Calculated properties

Sn_4 on clean Si(100)-p(2×2) with buckled dimers, lowest-energy structure found, unreacted with the surface
functional: rev-vdW-DF2
remark: the same calculation in r2SCAN+rVV10 missed its lab check; may include a change of the surface itself; a cluster changed between flat and heaped in this method; the flat form isn't level
average adatom–adatom binding energy per atom of the cluster, isolated-adatom reference (positive = attractive): 0.27 eV
binding energy of one atom to the rest of the adsorbed cluster, relative to an isolated adatom (positive if bound): 0.14 eV